First-principles data

formula, symmetry, method, elastic tensor component C33 [GPa], elastic tensor component C44 [GPa], Poisson's ratio from the Hill-averaged bulk and shear moduli
3R-MoSSe, "R3m, rhombohedral", r²SCAN+rVV10, 45.05, 15.06, 0.227